First-principles data

Within r²SCAN+rVV10, UO2(OH) (Cm) is found to have a net spin moment of 0.00 μB/atom.

SnMgLi5Sb (R3m, #160) was studied in r²SCAN+rVV10, where its average volume per atom equals 18.4 Å^3/atom.

Within r²SCAN, LiO3 (Cmc21, #36) is found to have a net spin moment of 0.00 μB/atom.

Within HSE06, TaI3Br (P-1, #2) is found to have a calculated band gap Eg of 1.61 eV.

NaInSe2 (R-3m) was studied in DD-RSH-CAM with spin-orbit coupling, where its calculated band gap Eg equals 2.28 eV.

Within PBE, Co2CaB2 (Fddd, #70) is found to have an incompressibility of 148 GPa.

Within r²SCAN, CoTaGe (P4/nmm, #129) is found to have a net spin moment of 0.00 μB/atom.

CrB3O6 (Fdd2) was studied in PBE, where its net spin moment equals 0.00 μB/atom.